At the GGA-PBE level, intermetallic Mn₃CuZn₄ (Im3̄m, #229) (biaxial ε∥ = -1%, (111) plane) (remark: doubtful) shows a strain normal to the (111) plane of 0.258 %.